First-principles data

formula, symmetry, method, result
GaGeY, #109, DFT (r2SCAN), width of the photon-energy range with indefinite permittivity 0.00 eV; C* 7; color coordinate L* 78; CIELAB red–green component 0.00; color coordinate b* 7; lowest plasma energy Ep over electric-field directions 2.80 eV
BaP4Pd2, #139, r2SCAN+rVV10, width of the photon-energy range with indefinite permittivity 0.00 eV; C* 11; color coordinate L* 68; CIELAB red–green component -2; color coordinate b* 11; lowest plasma energy Ep over electric-field directions 2.62 eV
Ca2Pd, #62, DFT (r2SCAN), width of the photon-energy range with indefinite permittivity 0.00 eV; C* 16; color coordinate L* 80; CIELAB red–green component -1; color coordinate b* 16; lowest plasma energy Ep over electric-field directions 3.05 eV
Pb2NbS2, R3m, r2SCAN+rVV10, width of the photon-energy range with indefinite permittivity 0.00 eV; C* 2; color coordinate L* 75; CIELAB red–green component 0.00; color coordinate b* -2; lowest plasma energy Ep over electric-field directions 2.74 eV
Bi5Hg2Li5, #123, r2SCAN+rVV10, width of the photon-energy range with indefinite permittivity 0.00 eV; C* 2; color coordinate L* 85; CIELAB red–green component 1; color coordinate b* 2; lowest plasma energy Ep over electric-field directions 2.85 eV
CuKP3, #65, DFT (r2SCAN), width of the photon-energy range with indefinite permittivity 0.00 eV; C* 17; color coordinate L* 45; CIELAB red–green component 12; color coordinate b* -12; flat-surface absorptance averaged over the solar spectrum 75 %
InPd2Tl, #225, DFT (r2SCAN), width of the photon-energy range with indefinite permittivity 0.00 eV; C* 3; color coordinate L* 79; CIELAB red–green component 2; color coordinate b* 2; lowest plasma energy Ep over electric-field directions 6.94 eV
N5Nb4, #87, DFT (r2SCAN), width of the photon-energy range with indefinite permittivity 0.69 eV; C* 20; color coordinate L* 82; CIELAB red–green component -1; color coordinate b* 20; lowest plasma energy Ep over electric-field directions 2.90 eV
BaGeNaNi, #63, DFT (r2SCAN), width of the photon-energy range with indefinite permittivity 0.00 eV; C* 12; color coordinate L* 74; CIELAB red–green component -1; color coordinate b* 12; lowest plasma energy Ep over electric-field directions 1.65 eV
Sr2As, I4/mmm, r2SCAN+rVV10, width of the photon-energy range with indefinite permittivity 0.27 eV; C* 11; color coordinate L* 59; CIELAB red–green component 0.00; color coordinate b* -11; lowest plasma energy Ep over electric-field directions 0.49 eV
C2TiW, #166, DFT (r2SCAN), width of the photon-energy range with indefinite permittivity 0.00 eV; C* 4; color coordinate L* 71; CIELAB red–green component 3; color coordinate b* 3; lowest plasma energy Ep over electric-field directions 4.90 eV
PdPo, #194, DFT (r2SCAN), width of the photon-energy range with indefinite permittivity 0.00 eV; C* 5; color coordinate L* 87; CIELAB red–green component -1; color coordinate b* 5; lowest plasma energy Ep over electric-field directions 5.93 eV
Cl2CoSe2, #10, r2SCAN+rVV10, width of the photon-energy range with indefinite permittivity 1.09 eV; C* 5; color coordinate L* 63; CIELAB red–green component 1; color coordinate b* 5; lowest plasma energy Ep over electric-field directions 0.13 eV
Ga3MgPd4, #229, DFT (r2SCAN), width of the photon-energy range with indefinite permittivity 0.00 eV; C* 14; color coordinate L* 73; CIELAB red–green component 13; color coordinate b* 5; lowest plasma energy Ep over electric-field directions 7.25 eV
Nb2Se3, #11, DFT (r2SCAN), width of the photon-energy range with indefinite permittivity 0.00 eV; C* 1; color coordinate L* 68; CIELAB red–green component 1; color coordinate b* 0.00; lowest plasma energy Ep over electric-field directions 1.23 eV
BaGaSn, P3m1, DFT (r2SCAN), width of the photon-energy range with indefinite permittivity 0.00 eV; C* 11; color coordinate L* 70; CIELAB red–green component 11; color coordinate b* -1; lowest plasma energy Ep over electric-field directions 3.01 eV